DFT results

The Sn–N complex (Sn_{Ga}–Nᵢ) in wurtzite GaN [P6₃mc, hexagonal] (charge 0, atom: Ga with 5 N at 1.94 to 2.00 Å, 2.0 Å from the defect) was studied in HSE06 ΔSCF on r²SCAN geometries (remark: such values missed their lab check, which had only other elements), where its Ga 2p core-level shift (CLS) referenced to the ideal bulk crystal equals -0.33 eV.
Within HSE06 ΔSCF on r²SCAN geometries, a Ga atom (with a share of the trapped electrons; neighbours O at 1.88, 1.91 and 1.91 Å; nearest metal In at 2.60 Å; 4.47 Å from the defect) at interstitial H (charge -1; as a hydroxyl; nearest metals Zn at 2.4 Å, In at 2.7 Å, Ga at 2.7 Å, Zn at 2.7 Å and In at 2.8 Å) in amorphous InGaZnO_x (In/Ga/Zn molar ratio 1/3/2) (remark: not checked against measurements; a learned potential made the glass; metals trap two of the electrons, and in HSE06 such forms are almost never as stable as charge +1; includes a lasting rearrangement of the glass; without the cell's charged background, about 0.2 eV higher per unit of positive charge) is found to have a ΔBE(Ga 2p) relative to the Ga mean in the defect-free film of -0.77 eV.
A random atom in amorphous InGaZnO₄ with a low mass density of 5.24 g cm⁻³ (defect-free) was studied in r²SCAN ΔSCF (remark: not checked against measurements; a learned potential made the glass), where its average Ga 2p chemical shift from the mean gallium binding energy in the defect-free film (16 sites) equals -0.04 eV, its Ga 2p core-level binding energy shift relative to the Ga average in the defect-free film (minimum over 16 sites) equals -0.52 eV, its Ga 2p binding energy minus its mean over Ga atoms in the defect-free film, highest of 16 sites equals 0.44 eV, its 1-sigma scatter of the gallium 2p core-electron binding energy shift (ΔCEBE) across 16 sites equals 0.25 eV, its avg. ΔBE(Ga 2p) (13 sites bonded to 4 O, vs. mean Ga BE of the defect-free film) equals -0.01 eV and its avg. ΔBE(Ga 2p) (3 sites bonded to 5 O, vs. mean Ga BE of the defect-free film) equals -0.15 eV.
Within LAK ΔSCF on r²SCAN geometries, a Ga atom (neighbours O at 1.87, 1.89, 1.91, 1.93 and 2.00 Å; nearest metal Ga at 2.84 Å; 2.24 Å from the defect) at an O vacancy (charge +2; the missing O was bonded to 1 In and 2 Ga; nearest metals In at 2.2 Å, Ga at 2.2 Å, Ga at 2.3 Å, In at 3.4 Å and Zn at 3.4 Å) in amorphous InGaZnO_x (In/Ga/Zn molar ratio 2/3/1) (remark: not checked against measurements; a learned potential made the glass; without the cell's charged background, about 0.2 eV higher per unit of positive charge) is found to have a ΔBE(Ga 2p) relative to the Ga mean in the defect-free film of 0.49 eV.
Within HSE06 ΔSCF on r²SCAN geometries, a Ga atom (neighbours O at 1.88, 1.93, 2.00 and 2.16 Å; H at 1.55 Å; nearest metal Ga at 2.83 Å; 1.55 Å from the defect) at an O vacancy holding two H (charge +2; as one H on metal and a hydroxyl; the missing O was bonded to 3 Ga; nearest metals Ga at 2.0 Å, Ga at 2.2 Å, Ga at 2.6 Å, Ga at 3.2 Å and Ga at 3.4 Å) in non-crystalline In-Ga oxide of metal composition In:Ga = 1:5 (remark: not checked against measurements; a learned potential made the glass; without the cell's charged background, about 0.2 eV higher per unit of positive charge) is found to have a ΔBE(Ga 2p) relative to the Ga mean in the defect-free film of -0.12 eV.
Within LAK ΔSCF on r²SCAN geometries, a Ga atom (with a share of the trapped electrons; neighbours O at 1.86, 1.87 and 1.90 Å; nearest metal In at 2.57 Å; 1.85 Å from the defect) at an O vacancy holding one H (charge -1; as H on metal; the missing O was bonded to 2 In, 1 Ga and 1 Zn; nearest metals Ga at 1.9 Å, Zn at 1.9 Å, In at 2.1 Å, In at 2.3 Å and In at 3.7 Å) in amorphous InGaZnO_x (In/Ga/Zn molar ratio 3/1/2) (remark: not checked against measurements; a learned potential made the glass; metals trap two of the electrons, and in HSE06 such forms are almost never as stable as charge +1; without the cell's charged background, about 0.2 eV higher per unit of positive charge) is found to have a ΔBE(Ga 2p) relative to the Ga mean in the defect-free film of -0.47 eV.
A Ga atom (neighbours O at 1.82, 1.84, 1.89 and 1.91 Å; nearest metal Ga at 3.24 Å; 2.31 Å from the defect) at interstitial H (charge +1; as a hydroxyl; nearest metals Ga at 2.2 Å, Ga at 2.3 Å, Ga at 2.6 Å, Ga at 2.8 Å and Ga at 3.4 Å) in non-crystalline Ga-Zn oxide of metal composition Ga:Zn = 2:1 was studied in LAK ΔSCF on r²SCAN geometries (remark: not checked against measurements; a learned potential made the glass; without the cell's charged background, about 0.2 eV higher per unit of positive charge), where its ΔBE(Ga 2p) relative to the Ga mean in the defect-free film equals 0.07 eV.
A Ga atom (bonded to 5 O at 1.83 to 2.17 Å; 6.5 Å into the amorphous InGaZnO4 from the interface) in a stack of amorphous SiO₂ on an amorphous InGaZnO₄ substrate was studied in HSE06 ΔSCF (remark: atoms' shifts narrowly missed their lab check; one small model of the interface), where its ΔBE(Ga 2p) vs. the amorphous InGaZnO₄ interior mean equals -0.22 eV.